Computed values

When Fe_In in 3R-AgInO2 (14.3% Fe) is calculated with TPSS, the total magnetization of the cell is 2.916 μB and the max. atomic spin moment ms is 2.530 μB.
We ran r²SCAN on the (111) Sc6Al2O surface in #225 (20.2 Å film) and found that its DOS within ~0.2 eV of EF is 1.088 states/eV per atom.